{"formula": "Nb2Rh5Pt5", "sg": "C2/m", "case": "(100) surface, 15.6 Å film", "xc": "r2SCAN meta-GGA", "calculated band gap [eV]": 0.0}